| formula | symmetry | system | theory | remark | Griffith K_Ic for the least tough crack-front direction [MPa m^0.5] | highest mode-I Griffith critical stress intensity KG among all crack-front directions [MPa m^0.5] |
|---|---|---|---|---|---|---|
| ZrO2 | P4_2/nmc | mode I cleavage on (100), tetragonal structure | r2SCAN | this method missed its lab check; may depend on the slab's thickness; leaves out plastic flow and lattice trapping | 0.73 | 0.96 |